Calculated properties

Crystal	Symmetry	System	Method	Remark	Result
triclinic ordered Zr0.5Ti0.5Cl4	#2	2:2 superlattice	DFT-LDA	doubtful	m_h* (harmonic average over directions) 1.298 m_0
ZrSeTe	-	freestanding sheet, bilayer, 0° twist, Se atop Se	LDA+SOC	-	D(E) averaged from about 0.2 eV below to about 0.2 eV above E_F 0.278 states/eV per atom
tetragonal Ni2LaGe2	#139	-	DFT (PBE)	-	E_f -0.69 eV per atom
CoI2	-	sheet, two layers, parallel, I over a deeper I	DFT-LDA	-	D(E) averaged from about 0.2 eV below to about 0.2 eV above E_F 0.914 states/eV per atom; DOS spin polarization near E_F 90.50 %; maximum local spin moment 0.844 μB
orthorhombic Ga2InN2Sb	#44	-	PW91	doubtful: it includes the strain energy of another functional's geometry	E_f 0.01 eV per atom
monoclinic Sn2PdNiCu2Ag2	#6	1:1 superlattice	DFT (PBE)	-	calculated band gap 0.00 eV
C	-	freestanding sheet	WC	-	work function Φ 4.32 eV
Ta2CuAgS4	P3m1	1 + 1 superlattice	MACE-MPA-0 (machine-learned potential)	-	E_f -0.75 eV per atom
tetragonal ordered Li2InSb0.5As0.5	#123	1:1 superlattice	DFT (PBEsol)	-	E_f -0.35 eV per atom
Sc	Fm-3m	-	DFT (PBEsol)	-	D(E) averaged from about 0.4 eV below to about 0.4 eV above E_F 1.914 states/eV per atom
tetragonal SnTaBa2O6	#123	1:1 superlattice	DFT (PBEsol)	-	ρ 7.740 g cm⁻³; ⟨d_NN⟩ 2.203 Å; cell parameter a 4.138 Å; c-axis length 8.399 Å; mean Sn–neighbor distance (6 nearest neighbors) 2.129 Å; mean Ta–neighbor distance (6 nearest neighbors) 2.029 Å
trigonal NiMnCd2S4	#156	1:1 superlattice	DFT (PBE)	-	ρ 4.323 g cm⁻³; ⟨d_NN⟩ 2.388 Å; cell parameter a 3.982 Å; c-axis length 13.06 Å; mean Ni–neighbor distance (4 nearest neighbors) 2.322 Å; mean Mn–neighbor distance (4 nearest neighbors) 2.418 Å
TaS2	-	freestanding sheet, bilayer, 180° twist, S above a hollow site	DFT-LDA	-	D(E) averaged from about 0.2 eV below to about 0.2 eV above E_F 0.747 states/eV per atom
CdZnSeS	Pmm2	1 + 1 superlattice	revPBE	-	average electron effective mass 0.11 m_0
tetragonal SnHfPbBaO6	#123	2:2 superlattice	r2SCAN meta-GGA	doubtful	m_h* (harmonic average over directions) 1.688 m_0
orthorhombic ordered Cd0.5Zn0.5Se0.5Te0.5	#25	-	DFT (PBEsol)	-	volume per atom 27.8 Å^3/atom
tetragonal AlCuCoV	#99	-	DFT (PBEsol)	doubtful	volume per atom 11.9 Å^3/atom
trigonal GeNbCSn	#156	-	DFT (PBEsol)	-	D(E) averaged from about 0.4 eV below to about 0.4 eV above E_F 0.662 states/eV per atom
rhombohedral BiAuPCl	#160	-	rVV10	-	cell parameter a 4.106 Å; c-axis length 22.04 Å; ρ 7.310 g cm⁻³; ⟨d_NN⟩ 2.675 Å; mean P–neighbor distance (4 nearest neighbors) 2.543 Å
hexagonal Hf2SO	#187	-	MACE-MPA-0+D3(BJ) (machine-learned potential)	-	bulk modulus B 156 GPa
rhombohedral ordered InP0.5Sb0.5	#160	-	r2SCAN meta-GGA	-	E_f -0.24 eV per atom
orthorhombic ordered Mg0.25Cd0.25Zn0.5S0.75Te0.25	#25	1:1 superlattice	PBE+D3(BJ)	-	average electron effective mass 0.15 m_0
PtSSe	-	freestanding sheet, 180°-twisted bilayer, Se-on-Se stacking	HSE06 hybrid DFT	doubtful	valence band maximum below the vacuum level 6.39 eV
tetragonal Ga3Ta	#139	-	DFT (PBEsol)	-	D(E) averaged from about 0.4 eV below to about 0.4 eV above E_F 0.256 states/eV per atom
orthorhombic Mo6WNb	#47	1:1 superlattice	DFT (PBE)	-	volume per atom 16.0 Å^3/atom
Sb2Se3	-	freestanding sheet, 180°-twisted bilayer with Se directly above non-interfacial Se	PBE0@PBE	-	electron affinity (EA) 4.49 eV
trigonal PtAg	#156	2:2 superlattice	DFT (PBE)	-	D(E) averaged from about 0.4 eV below to about 0.4 eV above E_F 0.719 states/eV per atom
monoclinic SnPb5Se6	#12	-	r2SCAN meta-GGA	-	E_f -0.63 eV per atom
trigonal ordered Zn0.5Hg0.5S	#156	-	Stillinger-Weber (force field)	-	second-order elastic constant C44 22.92 GPa; highest zone-center phonon frequency of the computed cell 449.5 cm^-1
orthorhombic ZrTiGe	#63	-	r2SCAN meta-GGA	-	D(E) averaged from about 0.4 eV below to about 0.4 eV above E_F 1.101 states/eV per atom
HfGeSi2O8	Pmm2	2 + 2 superlattice	DFT (PBEsol)	-	ρ 6.404 g cm⁻³; ⟨d_NN⟩ 1.808 Å; cell parameter a 6.247 Å; unit-cell edge length b 6.256 Å; c-axis length 5.777 Å; mean Ge–neighbor distance (6 nearest neighbors) 1.916 Å
trigonal SnVSe4	#164	-	r2SCAN+rVV10	-	D(E) averaged from about 0.4 eV below to about 0.4 eV above E_F 0.462 states/eV per atom; DOS spin polarization near E_F 70.85 %; maximum local spin moment 1.525 μB